We ran r²SCAN+rVV10 on W2Te2SeS in #2 and found that its ΔEf is -0.42 eV per atom. When Zr4V4Ge3Si in #6 is calculated with r2SCAN, the magnetic moment per atom is 0.00 μB per atom. We ran r²SCANh on Cu17Hg7Ge7PS32 in #111 and found that its atomic volume is 19.5 Å^3/atom. When K5AgO2S in #123 is calculated with r²SCAN+rVV10, the ρ is 2.51 g/cc, the energy relative to competing phases is 33 meV atom⁻¹ and the crystal binding energy relative to isolated atoms is 2.99 eV per atom. When LaY12Zr2MoO24 in #148 is calculated with r2SCAN, the ΔEf is -3.61 eV per atom. When Li23Zr12N23 in #1 is calculated with r2SCAN, the elastic shear modulus is 111 GPa and the Young's modulus (Y) is 261 GPa. When SbTeSe (4 0 -1) in #12 is calculated with r²SCAN+rVV10, the surface energy γ is 0.31 J/m2. When TlVMoO6 in #2 is calculated with PBEsol, the ρ is 5.47 g/cc and the energy relative to competing phases is 8 meV atom⁻¹. We ran r²SCAN+rVV10 on a neutral Sb-site vacancy (V(Sb)) in SbPS3 in #14 and found that its net moment change per monovacancy (ΔM_vac) is 1 Bohr magnetons. When Sc2Hf4Re9Al3 in #166 is calculated with r2SCAN, the magnetic moment per atom is 0.00 μB per atom. When Ba2AlNbO6 in R-3m is calculated with r2SCAN, the magnetic moment per atom is 0.00 μB per atom. When Sb2SiO5 in #36 is calculated with HSE06, the calculated direct gap Eg^dir is 4.37 eV and the bandgap calculated with spin–orbit coupling (SOC) is 4.24 eV. When Sr4Nb5O15 (2 0 -1) in #12 is calculated with r2SCAN, the work function is 3.16 eV. When AcSCl in F-43m is calculated with r²SCAN+rVV10, the elastic shear modulus is 24 GPa and the Young's modulus (Y) is 63 GPa. We ran PBEsol on Al12Zr35N25 in C2/m and found that its magnetic moment per atom is 0.00 μB per atom. When Fr3SbTe3 in #160 (anion: Te) is calculated with r²SCAN+D4, the energy change on hydrolysis to give H2Te is 0.84 eV per H₂O. When Al2GeTe2 in #164 is calculated with HSE06, the calculated band gap is 1.32 eV. We ran r²SCAN+U on GaVO4 in P-1 and found that its bulk modulus B0 is 104 GPa. When Pd8InB (10-12) in #164 is calculated with PBEsol, the surface energy γ is 1.60 J/m2. We ran r²SCAN+rVV10 on MgCdTe2 in R-3m and found that its bulk modulus B0 is 54 GPa. When the (213) surface of NaCrF6 in R-3 is calculated with r²SCAN+U, the surface energy γ is 0.18 J/m2. When Pb2SbF7 in #42 is calculated with HSE06, the calculated direct gap Eg^dir is 5.87 eV. We ran r2SCAN on La2Ir in R-3m and found that its atomic volume is 32.9 Å^3/atom. We ran HSE06 on CuZn2AlSe4 in #121 and found that its atomic volume is 22.6 Å^3/atom. We ran HSE06 on KNaBi2Se4 in #10 and found that its calculated direct gap Eg^dir is 1.95 eV. We ran r2SCAN on CaAlRhO4 in #62 and found that its ΔEf is -2.45 eV per atom. When La2MgSi2 in #127 is calculated with r2SCAN, the magnetic moment per atom is 0.00 μB per atom. We ran r²SCAN+D4 on KLa7Pt2Rh2Te6 in #164 and found that its surface energy of the most stable facet and termination is 0.48 J/m2 and its work function of the most stable termination of the lowest-energy surface is 1.14 eV. We ran a learned potential, on a structure that the potential relaxed and DFT didn't on SrAl3Si in #129 and found that its V_MLIP (MLIP-relaxed geometry, not DFT-relaxed) is 21.00 Å^3/atom, its energy of formation ΔEf from a machine-learned interatomic potential at the geometry optimized with that potential rather than DFT is -0.265 eV per atom and its energy relative to competing phases from a machine-learning potential, on a geometry optimized with the potential but not with DFT is 40 meV atom⁻¹. We ran r2SCAN on Pt3CuSn4 (10-11) in #164 and found that its work function is 4.47 eV. When LiTlBa2Mg4W2O8(PO4)4 in #146 is calculated with r2SCAN, the calculated direct gap Eg^dir is 2.84 eV and the bandgap calculated with spin–orbit coupling (SOC) is 2.63 eV. When Mg3TeSe2 in #71 is calculated with the study of doping limits (r²SCAN+rVV10, against HSE06's band edges), the Fermi-level limit for hole doping, measured upward from the top of the valence band is -0.31 eV, the n-type doping limit below the CBM is -0.47 eV and the max(n-type doping limit below CBM, p-type doping limit above VBM) is -0.31 eV.